Simulation summary

- bond-breaking step Ir(CH2CHCH2)(CO)3* → Ir(CH2CCH2)(CO)3* + H* on hydrogen-precovered iridium (211), 5.5 H nm⁻², A = 1.82 nm²: RPBE//rev-vdW-DF2 ETS relative to the gas-phase reactant -0.42 eV, change in transition-state energy from the clean surface, with both energies relative to the gas 1.25 eV
- amorphous SiO2 with 4.1 OH per nm², C atom (in C2H6NSb; bonded to 3 H and N; one of 2 alike) of the adsorbed product of the step O-H* + O-Sb(NMe2)2* → (O)2Sb(NMe2)* + HNMe2 (earlier: Sb(NMe2)3 binds at O-H and loses NMe2 as HNMe2), coverage 0.69 per nm²: PBEsol ΔSCF on r2SCAN+rVV10 geometries (remark: not checked against measurements; one small patch, and a learned potential made the glass; the surface is metastable, as it has a lower form; the product may have lower forms; less sure, as electrons probably drifted into a level that the hole pulls down) core-level C 1s binding-energy shift (relative to C bonded to 3 H and N in gaseous Sb(NMe2)3) 0.25 eV
- short-circuited TiN(111)/wz-ZnO(0001)/TiN(111) heterostructure with each electrode terminated by its Ti plane, 8 cation planes thick, rock-salt TiN strained to fit the film, single domain, planes counted from the interface that the polarization points away from: r2SCAN+rVV10 (remark: not checked against measurements; an interface reacted) polar cation–anion offset (out of plane, cation plane no. 7) 0.61 Å, polar cation–anion offset (out of plane, cation plane no. 8) -0.41 Å
- Cr at the coincidence interface of Cu(111) with Si-terminated 3C-SiC(111), substituting on the most open Cu site, one solute atom per 0.72 nm², matched at 13:9 surface cells, rotated by 13.9°, SiC strained by -1.4% and -1.4%: r2SCAN meta-GGA (remark: not checked against measurements; an idealized interface, with no sites tried inside the SiC) E_seg relative to a substitutional site in bulk Cu (negative if bound) -0.11 eV
- CuAl2 [I4/mcm], W-O pair (W on Al's site and interstitial O), θ phase structure, 96-site supercell: RPBE on rescaled r2SCAN geometries (remark: not checked against measurements; the interaction reaches far, so further shells and periodic images may matter; only an order of magnitude, with no vibrational entropy) equilibrium log₁₀[c_pair/(c1 c2)] in dilute solution at 100 °C (c1 and c2 for unpaired atoms, all concentrations per host atom) 3.3, equilibrium log₁₀[c_pair/(c1 c2)] in dilute solution at 400 °C (c1 and c2 for unpaired atoms, all concentrations per host atom) 2.2
- bare Ni(111), ordered monolayer of the thiol C10H5F17S (R-SH → RS* + ½ H2, R = 1H,1H,2H,2H-perfluorodecyl), 2.75 molecules per nm², 1 per cell: r2SCAN+rVV10 on rev-vdW-DF2 geometries (remark: this kind of calculation missed its lab check; such changes were mostly too negative) overlayer-induced change in work function ΔW 0.03 eV
- glassy ZrO2, reaction Zr-O + CH3OH → Zr-OCH3 + H-O of one molecule with one Zr-O bond, for one 2.02 Å Zr–O bond chosen for its low-energy transition state, attacked Zr coordinated by 6 O, leaving O by 3 Zr, Zr–O–Zr angles 130° and 132° to that bond: transition-state theory on r2SCAN+rVV10 (remark: not checked against measurements; a learned potential made the glass; other bonds change too; the search is unsure in glasses with a metal; the attacked bond doesn't fully break; no tunnelling or back reaction) log10 of the rate constant in s⁻¹ from the pre-reaction complex at 400 °C 8.1, log10 of the number of reactions per bond per second at 400 °C when equilibrated with the gas at 1 bar -4.8, log10 of the rate constant in s⁻¹ from the pre-reaction complex at 900 °C 10.2, log10 of the number of reactions per bond per second at 900 °C when equilibrated with the gas at 1 bar -1.4
- reaction AlH3(N(CH3)3)* → AlH3* + N(CH3)3* on Al/Co-terminated CoAl(110) precovered with 6.6 Cl per nm², A = 0.91 nm²: optB88-vdW//rev-vdW-DF2 (remark: the same calculation in rev-vdW-DF2 missed its lab check on clean surfaces' barriers; the layer rearranges into a higher form than its reference, and a lower one may exist; no saddle was found on the path) energy of the highest point on the proposed path relative to the adsorbed reactant 1.01 eV
- cubic indium phosphide (InP) [F-43m, no. 216], brittle cleavage parallel to the (111) crystallographic plane, interlayer spacing 2.56 Å at the cut, In termination on one face and P on the other: r2SCAN meta-GGA surface broken bond density Db 6.6 per nm², longitudinal modulus along the plane normal 129 GPa
- wurtzite AlN [P6_3mc, no. 186], Hf-Ge pair (HfAl–GeAl), lowest-energy configuration for each charge state: r2SCAN meta-GGA (remark: not checked against measurements) (0/−) charge transition level above the VBM 4.13 eV, pressure coefficient of ε(0/-1) − EV 6 meV/GPa, shift per unit pressure of the (0/-1) trap depth measured from the conduction band edge, EC − ET 36 meV/GPa
- La-for-W substitution in amorphous W36Si14N50, mean value over the sites sampled: PBEsol on r2SCAN geometries (remark: not checked against measurements; a learned potential made the glass; only 1 site gave a value; sites were chosen for an easy hop of the host's atom) attractive interaction energy with a neighbouring W vacancy (negative if repulsive) 1.65 eV, migration barrier into a neighboring W vacancy 0.78 eV
- cubic Al3Sc intermetallic [Pm-3m, no. 221], Hf diffusing by the vacancy mechanism, initial configuration Hf on Al site plus V(Al), ground-state pair has Hf shifted to the Sc site: r2SCAN meta-GGA (remark: this method missed its lab check; an upper bound) activation energy for diffusion with a frozen-in vacancy concentration 1.10 eV